Crystal & Symmetry & Case & Theory & Result \\
\hline
rhombohedral NiS & R-3m, No. 166 & copper at the nickel position (Cu$_{Ni}$), 1 in 14 & PET-OMat-S (machine-learned potential) & ΔE$_{sub}$ 0.09 eV \\
rhombohedral InSbSe$_3$ & R3m, No. 160 & - & PBEsol+D3(BJ) & formation energy from the elements -0.38 eV atom⁻¹ \\